First-principles data

BaLa2O4 in R3m, #160 by HSE06 => calculated band gap Eg 4.54 eV